Simulation summary

Crystal & Space group & System & Theory & Remark & Result \\
\hline
α-quartz SiO2 & P3221 & Ge on Si's site next to Hf on Si's site, charge -1, spin 1/2, about C1 symmetry, nucleus: Si with 4 O at 1.59 to 1.63 Å, 3.08 Å from the atom with the most spin & r2SCAN on HSE06 geometries & a lower, rearranged state exists; the isotropic part lacks core polarization & isotropic part of the ²⁹Si hyperfine tensor -10.4 MHz; ²⁹Si anisotropic hyperfine parameter b (with A∥ = a + 2b) -0.79 MHz \\
clean MgO(100) & - & Si atom (bonded to 4 O, and to O of the surface) of intact adsorbed Si(OEt)4, θ = 0.71 nm⁻² & HSE06 ΔSCF on r2SCAN+rVV10 geometries & not checked against measurements & core-level Si 2p3/2 binding-energy shift (relative to Si bonded to 4 O in gaseous Si(OEt)4) -0.42 eV \\